Task: estimate the LAK ΔSCF on r2SCAN geometries result for a Ga atom (with a share of the trapped electrons; neighbours O at 1.89, 1.89 and 1.92 Å; nearest metal Ga at 2.45 Å; 2.78 Å from the defect) at interstitial H (charge -1; as a hydroxyl; nearest metals Ga at 2.3 Å, Ga at 2.8 Å, Ga at 2.8 Å, Ga at 2.8 Å and Ga at 3.2 Å) in amorphous indium-gallium oxide (1:5 In:Ga) (remark: not checked against measurements; a learned potential made the glass; the structure isn't a minimum in HSE06; metals trap two of the electrons, and in HSE06 such forms are almost never as stable as charge +1; without the cell's charged background, about 0.2 eV higher per unit of positive charge).
Answer: Ga 2p core-level binding energy shift relative to the Ga average in the defect-free film -0.97 eV

Q: What does DFT (PBEsol) give for the band of the symmetric Si-C stretch of CH3 bonded to Si (one mode per cell) at the reacting site after the step SiMe3(NMe2) → SiMe3* + NMe2* on bare Ag(111) (1.2 nm² cell) (remark: not checked against measurements; the product may have lower forms)?
A: The per-cell infrared absorption intensity for light polarized normal to the surface is 8.3 km/mol.

Q: What does ωB97M-V/SMD//B3LYP-D4 give for the second activated complex formed when an aqueous OH⁻ ion cleaves the silicon–germanium bond of the SiGe model compound Si(GeH₃)(OH)₂-GeH₃ (no further explicit waters, etchant at 1 mol/L, associative path; at this point: Si-Ge breaks)?
A: The Wiberg bond index of the Si–Ge bond to the leaving group is 0.50, the partial charge on the central Si from IAO population analysis is 1.41 e and the IAO partial charge of the leaving germanium atom is -0.18 e.

Task: estimate the r2SCAN meta-GGA result for an O atom (bonded to 2 In and 2 Zn; 2.48 Å from the defect) at an O vacancy holding one H (charge -1; as H on metal; the missing O was bonded to 1 In and 3 Zn; nearest metals Zn at 1.9 Å, Zn at 2.1 Å, In at 2.3 Å, Zn at 2.4 Å and Zn at 2.8 Å) in amorphous In-Zn oxide (In:Zn = 1:2) (remark: not checked against measurements; a learned potential made the glass; it may ionize in a larger cell; metals trap two of the electrons, and in HSE06 such forms are almost never as stable as charge +1; without the cell's charged background, about 0.2 eV higher per unit of positive charge; with the core hole its sign may differ).
Answer: ΔE_B(O 1s, initial state) with respect to the pristine-film O average 0.52 eV and initial-state O 1s core-level binding energy shift relative to the same atom in the defect-free structure 0.32 eV